{"compound": "monoclinic hafnium oxide", "system": "complex formed by a substitutional niobium impurity at the hafnium site and an oxygen vacancy, O site with 3 Hf ligands, mean bond length 2.08 Å, net spin moment 0 μB when the charge is +3 and 1 μB when it is +2", "method": "HISS", "remark": "the pair isn't bound at some charges", "ΔQ in the one-dimensional configuration coordinate diagram (+3/+2) [amu^½ Å]": 2.08, "maximum atomic displacement between charge states +3 and +2 [angstrom]": 0.19}
{"compound": "β-silicon nitride", "space_group": "P63/m", "system": "substitutional mercury impurity at the silicon site, μ_tot(q = 0) = 2 μB, μ_tot(q = -1) = 1 μB", "method": "hybrid DFT (HSE06)", "ΔQ in the one-dimensional configuration coordinate diagram (0/-1) [amu^½ Å]": 3.29, "maximum atomic displacement between charge states 0 and -1 [angstrom]": 0.21}